r2SCAN+D3(BJ) gives MoNbS4 [Pmma] a volumetric mass density of 4.692 g cm⁻³, a mean NN distance of 2.419 Å, an a-axis length of 12.16 Å, a b lattice parameter of 3.261 Å and a length of lattice vector c of 5.657 Å.

DFT-PBEsol gives monoclinic Fe₃Te₄ [C2/m] (remark: not the ground state) a volumetric mass density of 8.336 g cm⁻³, a mean NN distance of 2.536 Å, an a-axis length of 12.24 Å, a b lattice parameter of 3.936 Å, a length of lattice vector c of 6.670 Å and a conventional unit cell angle β of 122.8 degrees.

DFT-PBEsol predicts that tetragonal Fe₂CdSi [P4/mmm] has a volumetric mass density of 8.322 g cm⁻³, a mean NN distance of 2.453 Å, an a-axis length of 2.776 Å, a length of lattice vector c of 6.530 Å and an average distance from the Cd site to its 14 nearest neighbors of 2.854 Å.

DFT (r2SCAN) predicts that orthorhombic TiNi₃ [Pmmn] has a volumetric mass density of 8.094 g cm⁻³, a mean NN distance of 2.492 Å, an a-axis length of 4.069 Å, a b lattice parameter of 5.056 Å, a length of lattice vector c of 4.466 Å and a shortest Ni nearest-neighbor distance of 2.479 Å.